First-principles data

## gas-phase dissociation SiMe2(NEtMe)⁻ → SiMe2⁻ + NEtMe
ωB97M-V//ωB97X-D3(BJ) results
remark: not checked against measurements
D(0 K): 3.34 eV